Q: What does r2SCAN on HSE06 geometries give for an Au_Sn center in rutile tin dioxide in P4₂/mnm (charge 0, spin 1/2, about C2h symmetry, nucleus: Sn with 6 O at 2.02 to 2.07 Å, 3.75 Å from the atom with the most spin, mean of 2 alike) (remark: the isotropic part lacks core polarization)?
A: The Fermi contact term of the ¹¹⁹Sn hyperfine interaction is -13.7 MHz and the A_dip(¹¹⁹Sn) (A∥ = A_iso + 2A_dip) is -5.62 MHz.